Hf on the Ba site (Hf_Ba) in barium hafnium oxide Ba2Hf3O8 [C2/m] was studied in DFT-HSE06, where its transition level above valence band (+2/+1) equals 4.85 eV, its transition level below conduction band (+2/+1) equals 0.86 eV, its transition level above valence band (+1/0) equals 4.90 eV and its transition level below conduction band (+1/0) equals 0.81 eV.